Task: estimate the HSE06 on r²SCAN+rVV10 geometries result for a free-standing (011) film of 8 cation layers cut from monoclinic (P21/c) HfO2 (with 1 × (O added as a peroxide) on each face per 37 Å² cell) (remark: this method missed its lab check; the k-mesh can miss a band edge).
Answer: ionisation energy (from the bulk band edge, mean of both faces) 8.43 eV